| Formula | Space group | Functional | Result |
|---|---|---|---|
| lithium tetrathiophosphate | I-42m | DFT (r2SCAN) | average volume per atom 19.6 A^3/atom |
| (311)-oriented C15 CaPt2 surface | - | DFT (r2SCAN) | WF 3.72 eV |